Pb$_{2}$CdSSe$_{2}$ (Imm2) by r²SCAN -> lattice constant a 4.169 Å, lattice constant b 6.014 Å, lattice constant c 12.60 Å, density 7.537 g/cm³, mean distance to the nearest neighbour 2.884 Å
Cu$_{2}$Bi$_{2}$O$_{2}$SSe (P4mm), -2.4% strain applied along the [001] axis by r2SCAN+D3(BJ) -> lattice constant a 3.900 Å, lattice constant c 8.529 Å, density 8.808 g/cm³, mean distance to the nearest neighbour 2.345 Å, shortest distance from S to its first shell of neighbours 2.339 Å, longest distance from S to its first shell of neighbours 2.339 Å
B1 HfC by r²SCAN -> lattice constant a 4.640 Å, density 12.66 g/cm³, mean distance to the nearest neighbour 2.320 Å, shortest distance from Hf to its first shell of neighbours 2.320 Å, longest distance from Hf to its first shell of neighbours 2.320 Å [measured: a = 4.635 Å, density 12.67 g/cm³ (fcc)]
Li$_{2}$LaAlO$_{4}$ (lithium lanthanum aluminum oxide) (I$\bar{4}$2m), (110)-plane biaxial strain: +2.4% by r²SCAN -> lattice constant a 5.205 Å, lattice constant c 6.819 Å, density 4.386 g/cm³, mean distance to the nearest neighbour 1.909 Å, shortest distance from La to its first shell of neighbours 2.406 Å, longest distance from La to its first shell of neighbours 2.889 Å
NbN (P-62m) by r²SCAN (remark: doubtful: two programs disagree under PBEsol) -> lattice constant a 5.227 Å
InGaAlN$_{3}$ (indium gallium aluminum nitride) (P3m1), (11$\bar{2}$0)-plane biaxial strain: -3% by r²SCAN -> lattice constant a 3.209 Å, lattice constant c 7.839 Å, density 5.875 g/cm³, mean distance to the nearest neighbour 1.908 Å, shortest distance from In to its first shell of neighbours 2.060 Å, longest distance from In to its first shell of neighbours 2.142 Å
SrRuP (P4/nmm), -0.8% biaxial strain in the (001) plane by r²SCAN -> lattice constant a 3.987 Å, lattice constant c 9.144 Å, density 5.018 g/cm³, mean distance to the nearest neighbour 2.615 Å, shortest distance from P to its first shell of neighbours 2.322 Å, longest distance from P to its first shell of neighbours 2.322 Å
WS$_{3}$ (tungsten sulfide) (P4/ncc) by HSE06+D3 -> lattice constant a 5.748 Å, lattice constant c 11.73 Å, density 4.800 g/cm³, mean distance to the nearest neighbour 2.143 Å, mean distance from W to its 5 nearest neighbours 2.281 Å